When SnInCu$_{2}$Ni$_{2}$ (P$\bar{6}$m2) is calculated with DFT-PBEsol, the mean atomic volume is 14.0 A^3/atom. When AgCuBa$_{4}$Sb$_{2}$O$_{8}$ (I4/mmm) is calculated with DFT-r2SCAN, the mean atomic volume is 18.6 A^3/atom. When SnCd$_{2}$MgO$_{4}$ (Imm2) (pressurized to 10 GPa) is calculated with DFT-r2SCAN, the mean atomic volume is 13.2 A^3/atom. When Ti2MnRh2NiGa2 (P-4m2) is calculated with HSE12+SOC, the mean atomic volume is 13.1 A^3/atom. When scheelite-type WSrO$_{4}$ (-3% [110] uniaxial strain) is calculated with DFT-r2SCAN, the mean atomic volume is 14.6 A^3/atom. We ran DFT-PBEsol on Cd$_{2}$ZnBe$_{2}$SSe$_{4}$ (Cm) (Cm configuration, 67% heteroatomic pairs) and found that its mean atomic volume is 21.4 A^3/atom. We ran EAM (force field) on Pt$_{6}$Ta$_{7}$ (R$\bar{3}$m) and found that its mean atomic volume is 17.3 A^3/atom. We ran rev-vdW-DF2 on ZnLaGeI (R$\bar{3}$m) (+1.2% (0001) biaxial strain) and found that its mean atomic volume is 29.4 A^3/atom. When BaO (P63mc) is calculated with optB88-vdW, the mean atomic volume is 24.5 A^3/atom. We ran DFT-r2SCAN on Ta$_{3}$CP (Cmcm) and found that its mean atomic volume is 13.9 A^3/atom. When stannite-type SnCdCu$_{2}$S$_{4}$ (-1% [100] uniaxial strain) is calculated with DFT-HSE06, the mean atomic volume is 21.5 A^3/atom. We ran HSE06+D3(BJ) on C10H6As4O4 (Fmmm) and found that its mean atomic volume is 14.5 A^3/atom. When NbHf$_{2}$TiO$_{8}$ (Cm) (+2.4% [001] uniaxial strain) is calculated with DFT-r2SCAN, the mean atomic volume is 13.2 A^3/atom. We ran DFT-PBEsol on Zn$_{3}$Mg$_{2}$Se$_{2}$O$_{3}$ (P1) and found that its mean atomic volume is 15.6 A^3/atom. We ran revTPSS on BeAs$_{2}$ (C2/c) and found that its mean atomic volume is 19.0 A^3/atom. We ran BEEF-vdW on SrSc4Ga5 (P4/mmm) and found that its mean atomic volume is 20.8 A^3/atom.